Computed values

crystal & space group & functional & calculated bandgap energy [eV] & experiment \\
\hline
AlNbO$_{4}$ (aluminum niobium oxide) & P$\bar{4}$m2 & HSE06 & 3.6 & - \\
GaIn$_{2}$AsSb$_{2}$ & P3m1 & HSE06 & 0.0 & - \\
zincblende AlP & - & GW (G₀W₀@PBE) & 2.4 & band gap 2.45 eV (300 K) \\
HgSTe$_{4}$ & Pmmn & TPSS & 0.0 & - \\